{"formula": "Hf2N", "sg": "P-3m1", "xc": "PET-OMAD-S (machine-learned potential)", "mean atomic volume [Å^3/atom]": 15}
{"formula": "Zr3Pt4Sb4", "sg": "I-42m", "case": "neutral platinum vacancy (V_Pt), 33 atoms per supercell, pure elements as reference", "xc": "r²SCAN", "E_f [eV]": 2.4}
{"formula": "ordered In0.75Al0.25As0.5Sb0.5", "sg": "Cm", "case": "selenium at the antimony position (Se_Sb) (site 1 of 4), substitution level 1/8", "xc": "optPBE-vdW", "remark": "doubtful: it includes the strain energy of another functional's geometry", "energy of substitution [eV]": -0.6}
{"formula": "Ca4H2F2BrCl3", "sg": "Fmm2", "xc": "r2SCAN+D3(BJ)", "G_H [GPa]": 26.25, "polycrystalline Young's modulus (Hill) [GPa]": 65.82, "mixing energy relative to Ca2HFBr2 and Ca2HFCl2 in the P-4m2 structure [meV per atom]": 7.485, "Voigt-Reuss-Hill Poisson ratio ν_VRH": 0.254}